{"compound": "rhenium cluster (n = 3) on a bare GaN(10-10) substrate", "system": "lowest flat-lying form", "method": "r²SCAN+rVV10", "shortest Re-Re internuclear distance in the cluster [Å]": 2.29, "nearest-neighbor distance to a surface N atom [Å]": 1.94, "Bader net charge on the supported cluster (positive = electron-deficient) [e]": 0.62, "cluster-projected net spin moment, Hirshfeld scheme [Bohr magnetons]": 1.0, "energy to detach the cluster from the support with its shape held frozen (positive if bound) [eV]": 7.74}
{"compound": "a 2-atom Re cluster on θ-TaN(0001), with a full layer of NH in the places of the next N", "system": "lowest heaped or upright form", "method": "PBEsol", "remark": "an idealized termination", "shortest Re-Re internuclear distance in the cluster [Å]": 2.15, "nearest-neighbor distance to a surface N atom [Å]": 2.00, "Bader net charge on the supported cluster (positive = electron-deficient) [e]": 0.71, "cluster-projected net spin moment, Hirshfeld scheme [Bohr magnetons]": 1.4, "energy to detach the cluster from the support with its shape held frozen (positive if bound) [eV]": 4.97}